Simulation summary

| crystal | space group | case | method | remark | result |
|---|---|---|---|---|---|
| 2H-WSe2 | - | palladium atom occupying a tungsten lattice site (Pd_W) | G₀W₀@r2SCAN + r2SCAN+rVV10 relaxation energies | less sure for a partly filled d or f shell; not converged with the cell's size; not checked against measurements | transition level above valence band (+1/0) 0.24 eV; transition level above valence band (0/-1) 0.71 eV |
| sinoite (Si2ON2) | - | chlorine atom occupying an oxygen lattice site (Cl_O) | G₀W₀@r2SCAN + r2SCAN relaxation energies | the carriers may be the host's own; the host's gap may be too narrow; the carriers probably lie mostly on the host's atoms; not converged with the cell's size; not checked against measurements | transition level above valence band (+1/-1) 4.67 eV |
| diamond (C) | - | sodium at a substitutional site (Na_C), ground-state configuration in each charge state | r²SCAN | the spin is unsure | transition level above valence band (0/-1) 2.80 eV; pressure coefficient of the transition level's height above the valence band (0/-1) 1 meV/GPa; pressure coefficient of the transition level's depth below the conduction band (0/-1) 4 meV/GPa |
| Ni on Mo's site in free-standing monolayer 2H-MoSe2 | - | - | dielectric-dependent range-separated hybrid r2SCAN | such values missed their lab check | transition level above valence band (-1/-2) 2.27 eV; transition level below conduction band (-1/-2) 0.17 eV; transition level relative to the vacuum level (-1/-2) -3.71 eV |
| 3C-SiC | #216 | silicon self-interstitial (Si_i), ground-state configuration in each charge state | r²SCAN | not checked against measurements | transition level above valence band (+4/+3) 1.04 eV; pressure coefficient of the transition level's height above the valence band (+4/+3) -5 meV/GPa; pressure coefficient of the transition level's depth below the conduction band (+4/+3) 2 meV/GPa |
| wurtzite ZnO | - | nitrogen interstitial defect (N_i), spin state with total moment 2 μB for defect charge +1 and 1 μB for defect charge 0 | HSE | - | transition level above valence band (+1/0) 2.01 eV; transition level below conduction band (+1/0) 0.54 eV |
| diamond-cubic Ge | - | molybdenum at a substitutional site (Mo_Ge), spin state with total moment 2 μB for defect charge 0 and 1 μB for defect charge -1 | r²SCAN | the spin is unsure; one charge would lose its carrier to a band; this method missed its lab check | transition level above valence band (0/-1) 0.55 eV; transition level below conduction band (0/-1) -0.10 eV |
| As2Se3 | #12 | germanium atom occupying an arsenic lattice site (Ge_As), 4i Wyckoff site, 6 Se neighbours, mean distance 2.68 Å | HSE | this method missed its lab check | transition level above valence band (+1/-1) 0.58 eV; transition level below conduction band (+1/-1) 0.44 eV |
| zeta-Nb2O5 | - | carbon atom occupying a niobium lattice site (C_Nb) | DD-RSH-CAM | this method missed its lab check | transition level above valence band (+3/-1) 2.44 eV; transition level below conduction band (+3/-1) 2.52 eV |
| selenium atom replacing zirconium in a free-standing 1T-ZrSe2 monolayer | - | - | r2SCAN+rVV10 | such values missed their lab check | transition level above valence band (+2/0) -0.58 eV; transition level below conduction band (+2/0) 1.43 eV; transition level relative to the vacuum level (+2/0) -6.57 eV; transition level above valence band (0/-2) 1.08 eV; transition level below conduction band (0/-2) -0.24 eV; transition level relative to the vacuum level (0/-2) -4.90 eV |
| In3AlAs4 | P-43m | Zr on Al's site, an ordered alloy | r2SCAN+rVV10 with HSE06 band edges + a hydrogenic model with r2SCAN's band mass | spin-orbit coupling matters here, and is left out; less sure for a partly filled d or f shell; this method missed its lab check | transition level above valence band (+1/0) 1.03 eV; transition level below conduction band (+1/0) 0.01 eV |
| titanium atom replacing hafnium in a free-standing 1T-HfS2 monolayer | - | - | rev-vdW-DF2 | such values missed their lab check | transition level above valence band (-1/-2) 1.77 eV; transition level below conduction band (-1/-2) -0.54 eV; transition level relative to the vacuum level (-1/-2) -4.75 eV |
| monoclinic HfO2 | - | rhenium atom occupying a hafnium lattice site (Re_Hf), ground-state configuration in each charge state | HSE | not checked against measurements | transition level above valence band (+1/0) 2.95 eV; pressure coefficient of the transition level's height above the valence band (+1/0) 31 meV/GPa; pressure coefficient of the transition level's depth below the conduction band (+1/0) -30 meV/GPa |
| V_S+V_S pair on neighbouring sites spanning the layer of free-standing 1T-ZrS2 monolayer | - | - | dielectric-dependent range-separated hybrid r2SCAN | a shallow level, mostly set by the cell's size; depends on the cell's size; the same atoms are lower as another defect; such values missed their lab check | transition level above valence band (+1/0) 2.19 eV; transition level below conduction band (+1/0) 0.67 eV; transition level relative to the vacuum level (+1/0) -5.32 eV |
| Sn_Si defect in a free-standing MoSi2N4 monolayer | - | - | rev-vdW-DF2 | an unsure charge correction; such values missed their lab check | transition level above valence band (-1/-2) 1.51 eV; transition level below conduction band (-1/-2) 0.25 eV; transition level relative to the vacuum level (-1/-2) -4.07 eV |
| alpha-quartz SiO2 | - | rhenium atom occupying a silicon lattice site (Re_Si), spin state with total moment 1 μB for defect charge +2 and 2 μB for defect charge +1 | HISS | this method missed its lab check | transition level above valence band (+2/+1) 1.94 eV; transition level below conduction band (+2/+1) 7.04 eV |
| CuAu-ordered GaAlAs2 | P-4m2 | Zn on Ga's site, an ordered alloy | HSE | may be too deep; not checked against measurements | transition level above valence band (0/-1) 0.21 eV; transition level below conduction band (0/-1) 1.63 eV |
| sapphire (Al2O3) | - | fluorine atom occupying an oxygen lattice site (F_O), ground-state configuration in each charge state | HSE | not checked against measurements | transition level above valence band (+1/-1) 7.54 eV; pressure coefficient of the transition level's height above the valence band (+1/-1) 18 meV/GPa; pressure coefficient of the transition level's depth below the conduction band (+1/-1) 33 meV/GPa |
| N on O's site in amorphous InGaZnO4 | - | at an O site originally bonded to Ga at 1.85 Å, Ga at 1.86 Å, Zn at 2.11 Å | r²SCAN | a learned potential made the glass; not checked against measurements, and a related check on crystals missed; one site in one model; includes a lasting rearrangement of the glass | transition level above valence band (+1/-1) 0.68 eV |
| wurtzite GaN | #186 | lithium-oxygen pair (Li_Ga–O_N), ground-state configuration in each charge state | r²SCAN | not checked against measurements | transition level above valence band (0/-1) 0.30 eV; pressure coefficient of the transition level's height above the valence band (0/-1) -4 meV/GPa; pressure coefficient of the transition level's depth below the conduction band (0/-1) 40 meV/GPa |
| ferroelectric LiTaO3 | - | titanium interstitial defect (Ti_i) | HSE | a lower state may be missing; the guest may have taken a host atom's site; less sure for a partly filled d or f shell; the host's gap is unsure; this method missed its lab check | transition level above valence band (+4/+3) 3.67 eV; transition level below conduction band (+4/+3) 1.82 eV; transition level above valence band (+1/0) 5.20 eV; transition level below conduction band (+1/0) 0.29 eV |
| nitrogen occupying one chlorine site in a single layer of β-ZrNCl in vacuum | - | - | HSE | such values missed their lab check | transition level above valence band (+2/+1) 0.29 eV; transition level below conduction band (+2/+1) 2.60 eV; transition level relative to the vacuum level (+2/+1) -7.14 eV; transition level above valence band (+1/0) 1.43 eV; transition level below conduction band (+1/0) 1.46 eV; transition level relative to the vacuum level (+1/0) -6.00 eV |
| amorphous indium zinc oxide (In:Zn = 1:1 in atomic ratio) with interstitial oxygen | - | site giving a peroxo group in the 0 state, bound through one O to two In at 2.16 and 2.16 Å and through the other to Zn at 2.01 Å and In at 2.23 Å | HSE | a learned potential made the glass; not checked against measurements, and a related check on crystals missed; one site in one model | transition level above valence band (0/-2) 1.60 eV |
| β-Si3N4 | - | antisite nitrogen on the silicon sublattice (N_Si), spin state with total moment 0 μB for defect charge +1 and 1 μB for defect charge 0 | DD-r2SCAN | - | transition level above valence band (+1/0) 1.51 eV; transition level below conduction band (+1/0) 5.44 eV |
| monoclinic ZrO2 | #14 | lithium atom occupying a zirconium lattice site (Li_Zr) | r2SCAN with HSE06 band edges | an unsure finite-size correction; the host's gap may be too narrow; the carriers probably lie mostly on the host's atoms | transition level above valence band (-1/-3) 1.58 eV; transition level below conduction band (-1/-3) 3.63 eV |
| Ti on B's site in free-standing monolayer h-BN | - | - | dielectric-dependent range-separated hybrid r2SCAN | such values missed their lab check | transition level above valence band (+1/0) 2.61 eV; transition level relative to the vacuum level (+1/0) -5.24 eV; transition level above valence band (0/-1) 6.22 eV; transition level relative to the vacuum level (0/-1) -1.62 eV |
| W adatom defect in free-standing monolayer MoS2 (2H phase) | - | - | rev-vdW-DF2 | the same atoms are lower as another defect; such values missed their lab check | transition level above valence band (0/-1) 1.70 eV; transition level below conduction band (0/-1) 0.03 eV; transition level relative to the vacuum level (0/-1) -4.46 eV |
| CuAu-I ordered InGaAs2 | - | vacancy-hydrogen pair (Va_In–H_i), ordered phase of the alloy, minimum-energy defect configuration at each q | r²SCAN | one charge would lose its carrier to a band; not checked against measurements | transition level above valence band (-1/-2) 0.30 eV; pressure coefficient of the transition level's height above the valence band (-1/-2) 2 meV/GPa; pressure coefficient of the transition level's depth below the conduction band (-1/-2) 94 meV/GPa |
| gallium aluminum nitride GaAl7N8 | #8 | chromium interstitial defect (Cr_i), ordered alloy | DD-RSH-CAM | a lower state may be missing; less sure for a partly filled d or f shell; this method missed its lab check | transition level above valence band (+3/+2) 2.38 eV; transition level below conduction band (+3/+2) 3.61 eV; transition level above valence band (+2/+1) 3.82 eV; transition level below conduction band (+2/+1) 2.17 eV; transition level above valence band (+1/0) 4.49 eV; transition level below conduction band (+1/0) 1.50 eV |
| alpha-GeSe | Pnma | interstitial Ni | r2SCAN+rVV10 with HSE06 band edges | a lower state may be missing; less sure for a partly filled d or f shell | transition level above valence band (+1/0) 0.45 eV; transition level below conduction band (+1/0) 0.91 eV |
| tetragonal BaTiO3 | #99 | arsenic interstitial defect (As_i) | G₀W₀@r2SCAN + r2SCAN relaxation energies | the perfect host is probably unstable at 0 K; a lower state may be missing; a charge may not be stable; the host's gap is unsure; not converged with the cell's size; not checked against measurements | transition level above valence band (+4/+3) 1.04 eV |
| beta-Ga2O3 | - | vacant oxygen site (Va_O), 4-fold Ga-coordinated O site, mean distance 2.01 Å, total magnetic moment 0 μB for q = +2 and 1 μB for q = +1, metastable configuration for q = +1 | HSE | one charge is never the lowest (negative U) | transition level above valence band (+2/+1) 3.90 eV; transition level below conduction band (+2/+1) 0.31 eV |